First-principles data

Task: estimate the Meep, on r²SCAN with the gap of HSE06 result for monoclinic Ga13O6Se9 in C2 (gap: HSE06, wavelength: 236, period: 100, width: 30, height: 150).
Answer: wire grid polarizer contrast ratio at 236 nm 43.6 dB and wire-grid transmittance T at λ = 236 nm 32 %